Calculated properties

CrAgLiO₄ (Cmcm) by HSE06 => computed least direct gap 2.57 eV
ULiNaF₈ (I4̄) by r2SCAN+U => net moment 0.0 μB per atom
chalcopyrite copper aluminium diselenide by r²SCAN => electronic permittivity by r2SCAN 6.88 [lab value: electronic permittivity = 6.3 (chalcopyrite, from refractive index squared)]
KAsSe₂ (Cc) by r2SCAN+rVV10 => net moment 0.0 μB per atom
IrKCl₄F₂ (C2/c) by r²SCAN => energy of formation -1.4 eV per atom
KB2H7 (Imm2) by GGA-PBE => computed band gap 6.0 eV
Li₂ZnCl₄ (dilithium tetrachlorozincate) (I4̄) by r²SCAN => electronic permittivity by r2SCAN 2.58
SmTbMn2O6 (P21/m) by r2SCAN+U+rVV10 (remark: 4f moments left out) => largest atomic moment 3.35 μB, magnetisation 0.81 T, lead of parallel spins over the best other order 4 meV per magnetic atom
CrAlBi₂O₆ (Pc) by r2SCAN+U => largest atomic moment 2.39 μB, magnetisation 0.00 T, lead of parallel spins over the best other order -12 meV per magnetic atom
CoO(OH) (cobalt(III) oxyhydroxide) (Fdd2) by r²SCAN => energy of formation -1.2 eV per atom
NaRb₃Cs₂Se₃ (Amm2) by HSE06 => computed band gap 2.6 eV
NaHF2 (I-42d) by GGA-PBE => density 1.52 g/cm³, energy above competing phases 55 meV/atom, cohesive energy 3.61 eV/atom [lab value: NaHF2 (R-3m): density = 2.14 g/cm³]